Calculated properties

reaction Mo(CH2CHCH2)Cp(CO)2* + O* → Mo(cyclo[CCHCHCHCH])(CH2CHCH2)(CO)2* + OH* on Mo(111) | RPBE//rev-vdW-DF2 (remark: a lower minimum lies just before the saddle) | activation energy relative to the separately adsorbed reactants 0.18 eV
cyclo[C(CC)CCC(CH$_2$)CHCH]* + O* → cyclo[C(CC)CCC(CH)CHCH]* + OH* on Ru(10$\bar{1}$5) | rev-vdW-DF2 (remark: this method missed its lab check) | activation energy relative to the separately adsorbed reactants 2.04 eV